compound, symmetry, functional, remark, result
tetragonal Fe1 La1 P2, P4/nmm, DFT (r2SCAN), "With all its spins parallel, the crystal lies 4.5 meV per spin above this order in r2SCAN, which is far less than in the model. So its spins don't follow the model, and none of these values can be relied on", average spin moment per Fe atom including induced moments 2.49 μ_B
Nd2CoPtO6, P21/c, r2SCAN+U, "Some of its fitted couplings may be false, so none of these values can be relied on", average spin moment per Co atom including induced moments 3 μ_B
trigonal At1 Mg1 Na1 Ni1 O6, P312, r2SCAN+U, -, average spin moment per Ni atom including induced moments 2 μ_B
Ti3FeNi2, P4/mmm, DFT (r2SCAN), -, average spin moment per Fe atom including induced moments 0.75 μ_B
triclinic Cu2 Mn1 O8 P2, P1, r2SCAN+U, -, average spin moment per Mn atom including induced moments 5 μ_B
monoclinic Br4 K1 Ni1 Rb1, P21/m, r2SCAN+U+rVV10, -, average spin moment per Ni atom including induced moments 2 μ_B
RbLuMnS3, Cmcm, DFT (r2SCAN), -, average spin moment per Mn atom including induced moments 4.87 μ_B
tetragonal O4 Ta1 Ti1, I41md, r2SCAN+U, -, average spin moment per Ti atom including induced moments 1 μ_B
monoclinic Ni1 O6 Po1 Sr2, C2/m, DFT (r2SCAN), -, average spin moment per Ni atom including induced moments 1.87 μ_B
tetragonal Cu1 Mn1 O6 Sb1, P42nm, DFT (r2SCAN), -, average spin moment per Cu atom including induced moments 1.81 μ_B; average spin moment per Mn atom including induced moments 2.96 μ_B
Li2MnIrO6, C2, DFT (r2SCAN), -, average spin moment per Mn atom including induced moments 2.77 μ_B; average spin moment per Ir atom including induced moments 2.73 μ_B
Ba2BiRhO6, Fm-3m, DFT (r2SCAN), -, average spin moment per Rh atom including induced moments 1.94 μ_B
tetragonal F5 K1 O1 Rb2 Ru1, I4mm, DFT (r2SCAN), -, average spin moment per Ru atom including induced moments 2 μ_B
orthorhombic Ir1 Mn1 O8 Rh2, Cmmm, DFT (r2SCAN), -, average spin moment per Mn atom including induced moments 1.56 μ_B
triclinic C10H8CuN2O6V2, P-1, r2SCAN+rVV10, -, average spin moment per Cu atom including induced moments 1 μ_B
rhombohedral Cl8 Mn3 Sn1, R-3m, r2SCAN+U+rVV10, -, average spin moment per Mn atom including induced moments 5 μ_B
tetragonal Cr2 F2 O1 Se2 Sr2, I4/mmm, DFT (r2SCAN), -, average spin moment per Cr atom including induced moments 4 μ_B
tetragonal Ag1 Ba1 F4, I4/mcm, DFT (r2SCAN), -, average spin moment per Ag atom including induced moments 1 μ_B
LaVF5, C2/c, r2SCAN+U, -, average spin moment per V atom including induced moments 3 μ_B
monoclinic As1 Cr1 O5, P21/c, r2SCAN+U+rVV10, -, average spin moment per Cr atom including induced moments 1 μ_B
orthorhombic Ca7 Ir1 N6, Ibam, DFT (r2SCAN), -, average spin moment per Ir atom including induced moments 2.45 μ_B
monoclinic Cu1 Mg1 O6 Se2, C2/m, r2SCAN+U, -, average spin moment per Cu atom including induced moments 1 μ_B
rhombohedral Co2 Te3, R-3c, DFT (r2SCAN), -, average spin moment per Co atom including induced moments 0.97 μ_B
triclinic CoSiF6·6H2O, P-1, r2SCAN+U+rVV10, -, average spin moment per Co atom including induced moments 3 μ_B
trigonal Ca1 O6 Rh2, P-31m, DFT (r2SCAN), -, average spin moment per Rh atom including induced moments 1.79 μ_B
orthorhombic Ba1 Mn1 S3 Sr1, Cmcm, DFT (r2SCAN), -, average spin moment per Mn atom including induced moments 4.92 μ_B
monoclinic F6 Pd1 Rh1, P21/c, DFT (r2SCAN), -, average spin moment per Pd atom including induced moments 1 μ_B
tetragonal Ag1 Br4 Fe1, P-42c, r2SCAN+U+rVV10, -, average spin moment per Fe atom including induced moments 5 μ_B
tetragonal Eu1 Ir1 N1 Si1, P4/nmm, r2SCAN+U, -, average spin moment per Eu atom including induced moments 6.97 μ_B
monoclinic Co1 Cs2 O4 Pd1, C2/m, r2SCAN+U+rVV10, -, average spin moment per Co atom including induced moments 3 μ_B
monoclinic Ge2 O7 V2, C2/c, r2SCAN+U, -, average spin moment per V atom including induced moments 2 μ_B
cubic Ni4 Rh1 Zr1, F-43m, DFT (r2SCAN), -, average spin moment per Ni atom including induced moments 0.38 μ_B; average spin moment per Rh atom including induced moments 0.42 μ_B